r2SCAN gives ErNiAl4 (space group Cmcm) a L* value of 81, a redness (a*) of -1, a b* of -1 and a chroma in the CIE L*a*b* colour space of 1.
r2SCAN gives monoclinic Au<sub>8</sub>GeSb<sub>2</sub> (space group C2/m, #12) a ⟨q<sub>Bader</sub>⟩(Au) of -0.25 e, a ⟨q<sub>Bader</sub>⟩(Ge) of 0.61 e and a ⟨q<sub>Bader</sub>⟩(Sb) of 0.68 e.
r²SCAN+rVV10 predicts that monoclinic HgTl<sub>4</sub>OSe (space group P2<sub>1</sub>/m, #11) has a ⟨q<sub>Bader</sub>⟩(Hg) of -0.10 e, a ⟨q<sub>Bader</sub>⟩(Tl) of 0.54 e, a ⟨q<sub>Bader</sub>⟩(O) of -1.15 e and a ⟨q<sub>Bader</sub>⟩(Se) of -0.89 e.
r²SCAN+rVV10 predicts that ZnSeBr (space group P2/m) has a Zn 3d electron count per atom (filled states) of 10, a barycentre of the filled part of the Zn 3d band referenced to the valence band edge E<sub>v</sub> of -6.60 eV, a Se 4p electron count per atom (filled states) of 4.6, a barycentre of the filled part of the Se 4p band referenced to the valence band edge E<sub>v</sub> of -2.76 eV, a Br 4p electron count per atom (filled states) of 5.6 and a barycentre of the filled part of the Br 4p band referenced to the valence band edge E<sub>v</sub> of -2.78 eV.
r2SCAN gives Ti4RhZn (space group P4/mmm) a V<sub>zz</sub>(Rh) of -2.12 ×10²¹ V/m², a quadrupole asymmetry parameter for rhodium of 0.00, a V<sub>zz</sub>(Zn) of -1.54 ×10²¹ V/m², a quadrupole asymmetry parameter for zinc of 0.00, an absolute value of eQV_zz/h at the zinc nucleus of 4.53 MHz and a highest zero-field quadrupole resonance frequency of the Zn nuclei of 1.36 MHz.
r2SCAN predicts that cubic Y-Zn compound YZn<sub>2</sub> (space group Fd-3m, #227) has a volume-normalized absorption cross section of a small nanosphere in water (400–700 nm) of 26 μm²/μm³ and a volume-normalized absorption cross section of a small nanosphere in water (700–1350 nm) of 4.0 μm²/μm³.
r2SCAN gives tetragonal Ta-V-Ru compound TaVRu (space group P4/nmm, #129) an ε<sub>2</sub> at 0.5 eV excluding the intraband (Drude) term of 82, an ε<sub>2</sub> at 0.75 eV excluding the intraband (Drude) term of 53, an ε<sub>2</sub> at 1 eV excluding the intraband (Drude) term of 42, an ε<sub>2</sub> at 1.25 eV excluding the intraband (Drude) term of 38, an ε<sub>2</sub> at 1.5 eV excluding the intraband (Drude) term of 34 and an ε<sub>2</sub> at 2 eV excluding the intraband (Drude) term of 33.
r2SCAN gives Mg3Ag4In2Ga2 (space group P-3m1) a NN Ag–Ga separation of 2.64 Å, a NN Ag–In separation of 2.79 Å and a NN Mg–Ag separation of 2.87 Å.
r2SCAN gives monoclinic La-Ru-Zn compound La<sub>2</sub>Ru<sub>2</sub>Zn (space group C2/c, #15) a resistivity × MFP, worst axis of 54.7 ×10⁻¹⁶ Ω m².
r²SCAN+rVV10 predicts that tetragonal yttrium tin telluride Y<sub>2</sub>SnTe (space group I4<sub>1</sub>/amd, #141) has a theoretical SOC-corrected band gap of 0.00 eV.
r²SCAN+rVV10 gives triclinic C<sub>8</sub>H<sub>28</sub>AgBiBr<sub>8</sub>N<sub>4</sub> (space group P-1, #2) an energy above the ground-state hull of 43 meV per atom, a cohesive energy (E<sub>coh</sub>) of 3.68 eV per atom, a ρ<sub>calc</sub> of 3.07 g/cc and a formation energy E<sub>f</sub> calculated with spin–orbit coupling (SOC) of -0.397 eV per atom.
r2SCAN gives tetragonal Cr-Mn-Pt compound CrMn<sub>2</sub>Pt<sub>9</sub> (space group P4/mmm, #123) a maximum sphere-projected spin moment of 4.10 μB.
r2SCAN predicts that orthorhombic Eu-Ni-Ga compound EuNi<sub>2</sub>Ga<sub>3</sub> (space group Cmcm, #63) has a K<sub>0</sub> of 100 GPa.
r2SCAN predicts that tetragonal Sc-Al compound ScAl<sub>8</sub> (space group I4/mmm, #139) has an E<sub>f</sub> of -0.11 eV per atom.
r²SCAN+U+rVV10 gives tetragonal thallium chromium iodide Tl<sub>4</sub>CrI<sub>6</sub> (space group P4/mnc, #128) an effective hole mass parallel to the ab plane of 7.2 m_e and a hole effective mass along c of 9.8 m_e.
r2SCAN gives LaYCu4Sn4 (space group P4mm) a volume-normalized absorption cross section of a small nanosphere in water (400–700 nm) of 15 μm²/μm³ and a volume-normalized absorption cross section of a small nanosphere in water (700–1350 nm) of 6.7 μm²/μm³.